Calculated properties

[PBEsol] OH-terminated α-cristobalite SiO₂(101) with 4.9 single Si-OH groups per nm², band of the bend of OH bonded to Si (mixed with the Si-O stretch of OH bonded to Si; motion of the slab's own bonds; the lower in wavenumber of 2 such; one mode per cell) at the reacting site after the step O-SiMe3* + Sn(NMe2)4 → O-Sn(NMe2)3* + SiMe3(NMe2) (earlier: SiMe3(NMe2) binds at O-H and loses NMe2 as HNMe2), supercell cross-section 1.6 nm² (remark: not checked against measurements; the product may have lower forms; rough, from few k-points): absolute IR intensity A per cell (E ∥ surface, both directions summed) = 140 km/mol